Computed values

At the PBEsol level, Cd2Zn3Se4Te [#44] (remark: doubtful) shows a direction-averaged hole mass m_h (harmonic mean) of 0.179 m_e.
According to r2SCAN, CuIr3 [#65] (+2.4% axial strain in the [100] direction) has a density of electronic states g(E) within roughly 0.2 eV on either side of the Fermi level of 1.504 states/eV per atom, an average electron speed at the Fermi level of 3.160 10⁵ m/s, a total energy per atom referenced to zero strain of 7.581 meV per atom and a σ_uniaxial (tensile > 0) of 7.113 GPa.
At the HSE06 level, RbCd2BO3Br2 [R32] (on the lattice of RbZn2BO3Br2) shows a calculated lowest direct bandgap of 4.765 eV.
According to HSE06, La3FeSb [#99] has a formation enthalpy of -0.28 eV atom⁻¹.
According to r2SCAN, W3V2C5 [#187] has a density ρ of 11.88 g/cm3, an average nearest-neighbour interatomic distance of 2.154 angstrom, a unit cell dimension a of 2.889 angstrom, a unit-cell parameter c of 13.79 angstrom and an average nearest-neighbor distance at the 6-coordinate V site of 2.139 angstrom.
At the AM05 level, NaLiNb2O6 [#146] (remark: doubtful: it includes the strain energy of another functional's geometry) shows an energy relative to the composition-weighted average of LiNbO3 and NaNbO3 in their R-3 forms of 9.159 meV per atom.
At the LDA level, BaSr3Pt4Ni4 [#25] shows a density of electronic states g(E) within roughly 0.4 eV on either side of the Fermi level of 0.684 states/eV per atom.
At the HSE06 level, LuInC3N6 [#146] shows an electron effective mass m* of 0.73 m_e.